Calculated properties

| Formula | System | Theory | q_Bader(O, reacting atom) at the TS [e] | q_Bader(Si, reacting atom) at the TS [e] | q_Bader(F, reacting atom) at the TS [e] | q_Bader(H, reacting atom) at the TS [e] |
|---|---|---|---|---|---|---|
| hydroxylated low-quartz SiO2(0001) with 9.7 geminal Si-OH per nm² | etch step (*O)2SiF(OH) + HF(g) → (*O)SiF2(OH) + *OH (HF breaking the Si-O back bond), simulation cell with a 1.44 nm² cross-section parallel to the surface | r²SCAN+rVV10 | -1.57 | 3.36 | -0.81 | 0.67 |